Computed values

Calculations on TaVN2 (space group P3m1) (-1% uniaxial strain along [0001]) with r2SCAN meta-GGA yield a mean transverse strain of 0.225 %. With DFT (PBEsol), we obtain for LuO3Sc (space group R3m) (uniaxially strained by +1.5% along [0001]) a mean transverse strain of -0.388 %. With DFT (PBE), we obtain for AlAsGaN (space group R3m) (uniaxially strained by +0.5% along [0001]) a mean transverse strain of -0.122 %. Calculations on CCrTaW (space group P-3m1) (uniaxially strained by +2.4% along [0001]) with DFT-LDA yield a mean transverse strain of -0.556 %.